{"compound": "surface reaction CCHCHC(ads) + O(ads) → CCHCC(ads) + OH(ads) on Mo(110)", "method": "RPBE//rev-vdW-DF2", "activation energy relative to the separately adsorbed reactants [eV]": 2.34}
{"compound": "the reaction acac* + NH3* → Hacac* + NH2* on Rh(211)", "system": "Hacac: acetylacetone (enol), acac: acetylacetonate", "method": "r2SCAN+rVV10//rev-vdW-DF2", "remark": "the same calculation in rev-vdW-DF2 missed its lab check; a lower minimum lies just before the saddle; the slab's lower magnetic state isn't used", "activation energy relative to the separately adsorbed reactants [eV]": 0.99}
{"compound": "the reaction Ru(cymene)(tmm)* + O* → Ru(CH2C(CH)CH2)(cymene)* + OH* on Ru(0001)", "system": "cymene: p-cymene, tmm: trimethylenemethane", "method": "optB88-vdW//rev-vdW-DF2", "remark": "the same calculation in rev-vdW-DF2 missed its lab check", "activation energy relative to the separately adsorbed reactants [eV]": 1.22}
{"compound": "surface reaction CH3NC(CH3)NCH(ads) + O(ads) → CH3NC(CH3)NC(ads) + OH(ads) on Cu(111)", "method": "RPBE//rev-vdW-DF2", "activation energy relative to the separately adsorbed reactants [eV]": 0.62}
{"compound": "reaction Ir(EtCp)(chd)* + H* → Ir(chd)* + EtCpH* on Ir(111)", "system": "EtCpH: 1-ethylcyclopentadiene, chd: 1,3-cyclohexadiene", "method": "RPBE//rev-vdW-DF2", "remark": "the path may rise further; only an estimate, as no saddle converged", "activation energy relative to the separately adsorbed reactants [eV]": 1.28}
{"compound": "surface reaction MoO(OH)Br2_ads + H_ads → MoOBr2_ads + H2O_ads on Si-terminated Mo3Si(110)", "method": "RPBE//rev-vdW-DF2", "activation energy relative to the separately adsorbed reactants [eV]": 1.34}